Calculated properties

[LAK on r2SCAN geometries] amorphous 5:1:6 indium-gallium-zinc oxide, In atom (bonded to 6 O; 3.74 Å from the defect) at an O vacancy (charge +2; the missing O was bonded to 1 In and 3 Zn; nearest metals Zn at 2.2 Å, In at 2.3 Å, Zn at 2.3 Å, Zn at 2.9 Å and Zn at 3.7 Å) (remark: such values missed their lab check, which had only other elements; a learned potential made the glass; includes a lasting rearrangement of the glass; the sign means little, as η is near 1): quadrupole coupling C_Q of ¹¹⁵In = -146 MHz
[r2SCAN + transition-state theory with a kT/h prefactor] Si3≡C• hollow-site adatom near the SiO2/4H-SiC interface, polar faces, model 3, 0.5 Å into the amorphous SiO2 from interface 1, the Si face, (0001), of 4H-SiC against SiO2, total charge 0, reaction: C-H → H in one of that atom's back bonds (remark: one path at one site in one model; the same calculation in HSE06 missed its lab check): log10 of the zero-point-corrected forward rate per second (at 125 °C) = -37.0, log10 of the zero-point-corrected forward rate per second (at 400 °C) = -16.4
[r2SCAN with a full core hole] low-density amorphous structure of InGaZnO4 at 5.53 grams per cubic centimetre, O atom (neighbours Ga at 1.90 Å (which has 4 O), Ga at 1.97 Å (4 O), Zn at 2.09 Å (4 O), In at 2.36 Å (5 O)), quenched, defect-free, sample ID 8, 1 eV broadening applied, energy calibrant: measured ZnO peak (remark: such values missed their lab check; a learned potential made the glass): onset of the O K-edge absorption (where the cross-section reaches 0.25 Mb) = 532.96 eV, centroid of the O K-edge absorption (over 528 to 548 eV) = 538.51 eV, peak energy of the O K-edge absorption (1st of 3 peaks) = 534.6 eV, peak energy of the O K-edge absorption (2nd of 3 peaks) = 537.3 eV, peak energy of the O K-edge absorption (3rd of 3 peaks) = 542.2 eV
[r2SCAN+rVV10] SiMe3(NHSiMe3) adsorbed on bare hexagonal La2O3(0001), 0.83 intact molecules per nm²: shortest bond from adsorbate N to surface La = 3.15 Å, largest change in Si-N bond length on adsorption = 0.026 Å